Compound	Symmetry	System	Theory	Remark	Electron affinity [eV]
BaNdInO4	P2_1/c, No. 14	(100) face, O-terminated, with Ba beneath, from the bulk band edges	hybrid DFT (HSE06)	4f levels left out	2.66